## LaPdGa in P-6m2
BEEF-vdW results
density of electronic states g(E) within roughly 0.2 eV on either side of the Fermi level: 0.849 states/eV per atom
mean Fermi speed: 4.211 10⁵ m/s

## Ba3V2O8 in R-3m, +1.5% uniaxial strain along [1-100], other dimensions held
HSE06+BSE results
ground-state direct-exciton binding energy: 1.980 eV
refractive index at 589 nm including excitonic effects: 1.993

## MgScZr2N in #123
PET-MAD-S 1.6 (machine-learned potential) results
formation energy: -0.86 eV/atom

## ZrWCoSi2 in F222
mBEEF results
density of electronic states g(E) within roughly 0.4 eV on either side of the Fermi level: 0.617 states/eV per atom
spin polarization ratio near the Fermi energy: -13.88 %
maximum atom-resolved spin moment: 1.511 Bohr magnetons

## PRhF6 in R-3
SevenNet-0 (machine-learned potential) results
remark: without LO-TO splitting
highest optical phonon frequency at Γ: 626 1/cm

## Ta3C2 in #164
DFT (LDA) results
cell volume per atom: 12.4 Å³ per atom

## BaSrCa2Cu in #123
DFT-PBEsol results
lowest ω_opt(Γ) (< 0 if imaginary): 37.85 1/cm
phonon-induced electrical resistivity parallel to the basal plane at room temperature: 46.13 μΩ cm
c-axis ρe-ph at room temperature: 56.34 μΩ cm
EPC constant λ: 0.256
mean free path of electrons at room temperature: 5.829 nm

## ordered In0.5Al0.5P in #156, biaxially strained by +1.5% in the (0001) plane
DFT (r2SCAN) results
lowest ω_opt(Γ) (< 0 if imaginary): 82.46 1/cm
mean phonon thermal conductivity κph at a temperature of 300 K: 40.49 W/mK
phonon thermal conductivity perpendicular to the c-axis at room temperature: 46.02 W/mK
κL along the c axis at room temperature: 29.42 W/mK
average lattice thermal conductivity of the isotopically pure crystal at room temperature: 40.63 W/mK